DFT results

crystal	space group	system	theory	phonon frequency below which 50% of the heat is carried for a grain size of 100 nm [cm⁻¹]	phonon frequency below which 90% of the heat is carried for a grain size of 100 nm [cm⁻¹]
AgGaSiSe4	I-4	300 K	r2SCAN+rVV10	35	110
BaSrMg2F8	I-4	at 300 K	r²SCAN	49	188
Cu2AlCrO4	P-3m1	600 K	r2SCAN+U	179	388
Al6(BO3)5F3	P63/m	at 600 K	r²SCAN	130	337
CsDyS2	R-3m	at 300 K	r2SCAN+rVV10	59	115
schiavinatoite (NbBO4)	-	600 K	r²SCAN	149	382
BaHo2CuO5	Pnma	at 600 K	r²SCAN	57	185
TlNdS2	R-3m	at 300 K	r2SCAN+rVV10	85	185
CrMoS4	P-6m2	600 K	r2SCAN+rVV10	117	189
melilite-type Ba2FeGe2O7	-	300 K	r2SCAN+U	48	317
tetragonal PrVO4	I4_1/amd	300 K	r²SCAN	73	181
AgAlGeSe4	I-4	600 K	r2SCAN+rVV10	30	85